Simulation summary

Task: estimate the r2SCAN result for TcO(SO4) (space group C2/c, No. 15).
Answer: effective density of valence states at 300 K 1.3e+20 per cm³, distance to the next valence band of its spin 0.46 eV and distance to the valence top of the other spin 0.18 eV